| Crystal | Symmetry | System | Functional | Remark | Result |
|---|---|---|---|---|---|
| CH3CCH(a) → CH3CC(a) + H(a) on the Mo(110) facet | - | - | harmonic transition-state theory on RPBE//rev-vdW-DF2 | - | log10 of the forward rate constant in s⁻¹ (200 °C) 3.1; log10 of the forward rate constant in s⁻¹ (300 °C) 4.9; log10 of the forward rate constant in s⁻¹ (400 °C) 6.2; log10 of the backward rate constant in s⁻¹ (300 °C, per site at unit coverages) 3.7; log10 of the reaction probability per collision from the gas (300 °C) 0.0 |
| monoclinic HfO2(001) after amination, with bridge-bonded NH2 at 3.8 nm⁻² and bridge-bonded OH at 3.8 nm⁻² | - | surface Hf atom (bonded to 5 O and N, and to Cl of the adsorbate; 1.2 Å below the adsorbate-free surface's top heavy atom) beside reacted SiMe3Cl (split into C3H9Si (on N) and Cl (on Hf)), adsorbate coverage of 0.95 per nm² | r2SCAN+rVV10 | the surface is metastable, as it has a lower form; other products may be lower | shortest bond length Hf-O 1.98 Å; longest bond length Hf-O 2.31 Å; bond length Hf-N 2.22 Å; bond length Hf-Cl (to the adsorbate) 2.61 Å |
| ordered Sc0.125Al0.875N | Cm, no. 8 | B_i, chemically ordered alloy | hybrid DFT (HSE06) | a lower state may be missing; this method missed its lab check on levels | zero phonon line (electron capture at charge +3) 2.89 eV; relaxation energy (electron capture at charge +3) 0.82 eV; mean phonon energy (electron capture at charge +3) 72 meV; lower bound on the Huang Rhys factor (electron capture at charge +3) 11.4; classical barrier to nonradiative capture (electron capture at charge +3) 1.30 eV; emission peak if radiative (electron capture at charge +3) 2.07 eV |
| clean Cu(111) | - | reaction SiH2I2 → SiHI2* + H*, slab cell with a surface area of 0.88 nm² | r2SCAN+rVV10 | not checked against measurements | reaction energy (from the separated reactants to the adsorbed products) -1.69 eV |
| amorphous In-Ga-Zn-O (In:Ga:Zn = 5:1:6) | - | O atom (neighbours Ga at 1.87 Å (which has 4 O), Zn at 2.06 Å (4 O), In at 2.16 Å (6 O), In at 2.26 Å (5 O)), non-defective cell, melt-quench realization 2 | r2SCAN ΔSCF | not checked against measurements; a learned potential made the glass | core-level O 1s binding-energy shift (relative to its element's mean in the defect-free film) 0.03 eV |
| reaction TiCpCl3* → TiCl3* + (Cp)* on Si-terminated C54-TiSi2(111) precovered with 8.8 Cl per nm² | - | lateral cell area: 1.36 nm² | harmonic transition-state theory on rev-vdW-DF2 | this method missed its lab check on clean surfaces' barriers; the surface itself rearranges; the layer rearranges into a lower form than its reference; counts from the reactant's rearranged layer; the top may be too high, as its layer is in a higher form than the reactant's; the search may have missed a lower arrangement of the layer; may include a further rebuilding of the surface; a lower path may have been missed; only an estimate, as no saddle converged; may be too fast, as any rise to the separated fragments isn't counted | log10 of the forward rate constant in s⁻¹ (200 °C) -26.2; log10 of the forward rate constant in s⁻¹ (300 °C) -19.2; log10 of the forward rate constant in s⁻¹ (400 °C) -14.3 |
| amorphous In-Ga-Zn oxide (In:Ga:Zn = 3:1:1) | - | In atom (neighbours O at 2.08, 2.11, 2.14, 2.16 and 2.27 Å; nearest metal Ga at 3.04 Å; 2.88 Å from the defect) at interstitial H (charge 0; as H on metal; nearest metals Zn at 1.7 Å, Zn at 2.0 Å, In at 2.9 Å, In at 3.0 Å and In at 3.2 Å) | HSE06 on r2SCAN geometries | a learned potential made the glass; the structure isn't a minimum in HSE06; this form is never the stable one in HSE06 | net s spin on the atom (in its PAW sphere) -0.002 electrons; net p spin on the atom (in its PAW sphere) -0.002 electrons; net d spin on the atom (in its PAW sphere) 0.000 electrons |
| beta-Ga2O3 | C2/m, no. 12 | Li_Ga-V_O, charge-state-specific ground-state geometry | hybrid DFT (HSE06) | not checked against measurements | change in formation energy at a hydrostatic volume change of -1.5% (charge 0) 19 meV; change in formation energy at a hydrostatic volume change of +1.5% (charge 0) -32 meV; change in formation energy at -2% biaxial strain in the (001) plane (charge 0) -10 meV; change in formation energy at +2% biaxial strain in the (001) plane (charge 0) -74 meV; change in formation energy at -1% strain under uniaxial stress along [100] (charge 0) -39 meV; change in formation energy at +1% strain under uniaxial stress along [100] (charge 0) 34 meV |